crystal & space group & case & theory & remark & result \\
\hline
HfZrO4 & Pc & B migration by the interstitial mechanism, an ordered alloy, path: the lowest for long-range travel along one line, charge +3 & r2SCAN & a rival form or path lies close; not checked against measurements & migration volume (positive if pressure raises the barrier) -1.3 Å³; slope of the migration barrier with tensile biaxial strain in the (001) plane -15 meV/%; slope of the migration barrier with tensile strain under uniaxial stress along [100] 0 meV/% \\
Ge(110) surface covered with adsorbed hydrogen & - & reaction SiH2(g) + H* → SiH3* (insertion in a surface bond) at a surface Ge atom, 1.36 nm² cell & r2SCAN+rVV10 & a structure isn't fully relaxed & zero-point correction to the reaction energy (from the separated reactants to the product) 0.16 eV \\
gas-phase dissociative electron attachment e⁻ + YCl3(NHMe2) → YCl2(NHMe2)⁻ + Cl & - & - & PBE0-D3(BJ)//ωB97X-D3(BJ) & not checked against measurements & thermochemical threshold energy at 0 K 5.07 eV \\
D022 Al₃Hf & - & D022 structure & HSE06 & not checked against measurements & Fermi surface area summed over both spins 19.9 Å⁻²; mean Fermi velocity 8.86 ×10⁵ m/s; density of states at the Fermi level 0.252 states/(eV atom) \\
amorphous In2O3 & - & O atom (bonded to 3 In; 1.78 Å from the defect) at interstitial H (charge -1; as a hydroxyl; nearest metals In at 2.9 Å, In at 2.9 Å, In at 2.9 Å, In at 3.0 Å and In at 3.0 Å) & HSE06 on r2SCAN geometries & such values missed their lab check; a learned potential made the glass; it may ionize in a larger cell; metals trap two of the electrons, and in HSE06 such forms are almost never as stable as charge +1; includes a lasting rearrangement of the glass & quadrupole coupling C_Q of ¹⁷O 2.91 MHz \\
Cl-covered Si₀.₅Ge₀.₅(100)(2×1) (two Cl per dimer, one on each atom) & - & one impact of a neutral 25 eV Ar atom, incident along the normal, aimed at a point 0.1 Å from the highest atom, which is Cl, on a line that passes 0.10 Å from Cl 2.0 Å above the top and 0.75 Å from Ge at the top, slab at 0 K & RPBE on r2SCAN geometries & not checked against measurements; one trajectory, not a mean & lasting energy change (of the relaxed slab and whatever left it, at rest, over the untouched slab and the free projectile) 5.72 eV \\
gas-phase abstraction reaction of ZrCl₄ with SiCl₃ to give ZrCl₃ and SiCl₄ & - & - & PW6B95-D3(BJ)//ωB97X-D3(BJ) & the same calculation in ωB97M-V missed its lab check on activation energies; the saddle lies below the separated products & activation enthalpy at 298 K (from separated reactants, doublet path) 11.3 kJ/mol \\
NH₂ on 1 ML Cl-capped Si(111) (one Cl atop each top Si) & - & coverage 0.87 per nm², intact & r2SCAN+rVV10 & distant slab atoms move, so it may depend on the cell's size; at best metastable, as a reacted form is lower in r2SCAN+rVV10; some Bader basins are ill defined & net Bader charge on the adsorbate -0.85 e \\
splitting of the Zr–N bond of Zr(OH)₃-NH₂ (a molecular model of the oxidised surface of zirconium nitride) on reaction with H₃PO₄ in water & - & 3 further explicit waters, etchant at 1 mol/L, a path on which the metal first binds the new group & ωB97M-V/SMD//B3LYP-D4 & this method missed its lab check; includes the metal's uptake of water; the metal may hold too few waters & electronic energy of the reactant complex relative to the separated reactants -184.8 kJ/mol; electronic energy of the first transition state relative to the separated reactants (Zr-O forms) -163.7 kJ/mol; electronic energy of the first intermediate relative to the separated reactants (with the bond whole and a new group other than water on the metal) -218.9 kJ/mol; electronic energy of the second transition state relative to the separated reactants (Zr-O forms) -191.4 kJ/mol; electronic energy of the second intermediate relative to the separated reactants (with the bond whole and a new group other than water on the metal) -232.1 kJ/mol; electronic energy of the third transition state relative to the separated reactants (Zr-N breaks and H transfer) -185.0 kJ/mol \\
vacant O site in amorphous In–Ga–Zn oxide (In:Ga:Zn = 4:1:1) & - & mean over sites & HSE06 (relaxed in HSE06) & a learned potential made the glass; not checked against measurements & lowest single-hop barrier (charge +2, the vacancy moves) 0.58 eV \\
the reaction Mo((CH3)3CN)2(N(CH3)2)2* + O* → Mo((CH3)3CN)2(CH3NCH2)(N(CH3)2)* + OH* on Mo(110) precovered with 4.6 O per nm² & - & 1.75 nm² cell & harmonic transition-state theory on rev-vdW-DF2 & this method missed its lab check on clean surfaces' barriers; may be too fast, as any rise to the separated fragments isn't counted & log10 of the forward rate constant in s⁻¹ (200 °C, per site at unit coverages) -3.1; log10 of the forward rate constant in s⁻¹ (300 °C, per site at unit coverages) -0.4; log10 of the forward rate constant in s⁻¹ (400 °C, per site at unit coverages) 1.5 \\
wurtzite GaN with Zn on 8.33% of the cation sites and Si on 8.33% of the cation sites & - & stress-free, one quasi-random Ga40Zn4Si4N48 cell & PBEsol & not checked against measurements & longitudinal sound speed along c at open circuit 8.00 km/s \\
ionizing electron–Al(CF₃)₃ collision producing Al(CF₃)₂ + CF₃⁺ + 2e in the gas phase & - & - & PBE0-D3(BJ)//ωB97X-D3(BJ) & not checked against measurements & thermochemical threshold energy at 0 K 12.05 eV \\
gas-phase dissociative electron attachment e⁻ + Mo(allyl)2 → Mo(allyl)⁻ + allyl & - & - & ωB97M-V//ωB97X-D3(BJ) & not checked against measurements; a ground state's spin is unsure & thermochemical threshold energy at 0 K 2.59 eV \\
OH-terminated amorphous Al₂O₃ (7.2 OH nm⁻²) & - & reaction O-H* + MoO2Cl2 → O-MoO2Cl* + HCl at a full inhibitor layer of hexamethyldisilazane (bound by SiMe3(NHSiMe3) + H* → SiC3H9* + SiC3H11N; 2.7 per nm²), less one molecule per cell,, 1.11 nm² cell, gas at 10 Pa & transition-state theory on rev-vdW-DF2//r2SCAN+rVV10 & not checked against measurements; one patch of a glass that a learned potential made; the slab has a lower form; with estimated vibrations & Arrhenius activation energy of the reaction from the adsorbed state (400 °C) 1.08 eV; log10 of the rate constant of the reaction from the adsorbed state in s⁻¹ (400 °C) 5.1; log10 of the reverse rate constant in s⁻¹ (400 °C) 8.5; Arrhenius activation energy of desorption of the gaseous product (400 °C) 0.33 eV; log10 of the rate constant of desorption of the gaseous product in s⁻¹ (400 °C) 13.1; log10 of the reaction probability per collision (400 °C) -5.6 \\
the aqueous cleavage of the Ge-O bond of Ge(OH)2F-OGe(OH)3 (a cluster model of GeO2) by HF & - & 3 further explicit waters, etchant at 1 mol/L, an alternative to the lowest path found, associative path & PBE0-D3(BJ)/SMD//B3LYP-D4 & this method missed its lab check & Gibbs energy barrier at 25 °C (largest rise from the reactants or any minimum reached first) 25.9 kJ/mol \\